DFT results

| Formula | Symmetry | Case | Functional | Remark | Result |
|---|---|---|---|---|---|
| (010) CoNiGeSi surface | Pmn21 | 10.6 Å thick layer | r²SCAN | - | work function Φ 4.83 eV |
| HfSeTe | P3m1 | freestanding sheet, 3 ML | PBE+D3(BJ) | doubtful | work function Φ 4.86 eV |
| ordered Ni2Ge0.5Si0.5 | - | slab cut parallel to the (010) plane, ~10 Å thick, indexed on the ordered crystal's axes | r²SCAN | - | work function Φ 4.69 eV |
| Li4OI2 | - | neutral Li monovacancy (9-fold site) in a sheet, supercell of 28 atoms | DFT-LDA | doubtful: the moment doesn't fit the electron count, so bands are partly filled on this k-mesh | total spin moment per cell 0.611 μB; highest spin moment of any atom 0.172 μB |
| InAlPAs | R3m | neutral native P interstitial, (0001) biaxial strain ε = -1.5% (indexed on the ordered crystal's axes), 28 atoms per cell | GGA-PBEsol | - | largest displacement magnitude among host-lattice atoms 1.143 angstrom |
| PtPdSi2 | Pmc21 | - | GGA-PBEsol | - | formation energy per atom -0.68 eV/atom |
| FeNi3ZnAl3 | P4mm | (110) surface, 8.3 Å film | GGA-PBE | - | mean density of states in a window of roughly ±0.2 eV centred on EF 0.686 states/eV per atom; spin polarization near the Fermi level -15.12 %; highest spin moment of any atom 2.083 μB |
| (11-20) CuCrS2 surface | R3m | 5.2 Å thick layer | GGA-PBE | - | magnetic moment per atom 0.75 μ_B/atom |
| ordered Mg0.8Zn0.2O | R-3m | Cl incorporated on the O sublattice (site 3 of 3), 1-in-20 replacement | GGA-PBEsol | doubtful: it includes the strain energy of another functional's geometry | ΔE_sub 5.59 eV |
| Nb6AlSb | Pm-3 | - | GGA-PBE | doubtful | mean density of states in a window of roughly ±0.4 eV centred on EF 1.038 states/eV per atom |
| Cu2ZnSnS4 | I-4 | Nb substituting for Sn, 1 in 4 | r²SCAN | - | total spin moment per cell 0.926 μB; highest spin moment of any atom 0.810 μB |
| calcite-type InBO3 | R-3c | - | MACE-MPA-0 (machine-learned potential) | - | formation energy per atom -2.21 eV/atom |